Computed values

La3IrC4 in C2/m
functional: r²SCAN
C 2p orbital occupancy per atom: 3.1
E_F-referenced center of mass of the occupied C 2p partial DOS: -4.94 eV

ThGdAs2 in R-3m, 155Gd Mössbauer resonance
functional: r²SCAN+rVV10
isomer shift δ at the Gd site referred to a source embedded in SmPd3: 0.58 mm/s
eQV_zz(Gd): -0.34 mm/s
principal EFG component V_zz at the Gd site: -0.76 ×10²¹ V/m²
electric field gradient asymmetry η at the gadolinium nucleus: 0.13

Y5Ir2Ag2 in Cmce
functional: r²SCAN
Y 4d orbital occupancy per atom: 2.0
E_F-referenced center of mass of the occupied Y 4d partial DOS: -2.16 eV
Ir 5d orbital occupancy per atom: 8.2
E_F-referenced center of mass of the occupied Ir 5d partial DOS: -2.71 eV
Ag 4d orbital occupancy per atom: 9.7
E_F-referenced center of mass of the occupied Ag 4d partial DOS: -5.24 eV

VPO4 in Pnma
functional: r²SCAN+U
energy above the ground-state hull: 7 meV per atom
crystallographic density D_x: 3.67 g cm⁻³

NbTiLaO6 in Pna21
functional: r²SCAN
average La Bader charge: 2.23 e
average Ti Bader charge: 2.35 e
average Nb Bader charge: 2.86 e
average O Bader charge: -1.24 e

C13H9FN2O4 in P21
functional: r²SCAN+rVV10
electron effective mass m_e* along the b direction: 2.9 m_e
conduction-band effective mass along a: 28 m_e

Fe3Sn2Ge in P6/mmm
functional: r²SCAN
bare intraband plasma frequency ħω_p: 4.54 eV
smallest principal Drude plasma energy ħω_p: 4.13 eV
energy of the lowest-lying plasmon: 15.74 eV
−ε_1/ε_2 at 633 nm: 0.09
solar absorptance of an opaque sample: 39 %
visible light transmittance of a 10 nm film: 28 %

Al4GaW in P6322
functional: r²SCAN
shear modulus μ: 107 GPa
E: 255 GPa
Poisson's ratio ν: 0.19
crystallographic density D_x: 6.62 g cm⁻³
bulk modulus under hydrostatic loading: 138 GPa
universal anisotropy index (5G_V/G_R + K_V/K_R − 6): 0.04

Ga9Pd3Sr2 in C2/c
functional: r²SCAN
ρλ figure of merit along the worst transport axis: 43.1 ×10⁻¹⁶ Ω m²

MnCmO4 in I41/amd
functional: HSE06
largest site-projected moment magnitude in the curium atomic spheres: 6.45 μB
max. abs. magnetic moment per Mn atom (within atomic spheres): 1.60 μB

NpCr2Ba3O9 in P-3m1
functional: r²SCAN+U
energy above the ground-state hull: 0.0 meV per atom
crystallographic density D_x: 7.31 g cm⁻³
formation energy E_f calculated with spin–orbit coupling (SOC): -3.038 eV atom⁻¹

MnZnAc2O6 in C2/m
functional: HSE06
calculated band gap: 3.1 eV